Simulation summary

crystal & space group & system & method & result \\
\hline
Pd3TeSSe4 & P3m1 & - & HSE06 & DOS near E$_F$ (about ±0.2 eV) 0.309 states/eV per atom \\
AlGa$_4$BAs$_6$ & P3m1 & -1% isotropic strain within the (11$\bar{2}$0) plane & r2SCAN & volume per atom 21.0 Å³ per atom \\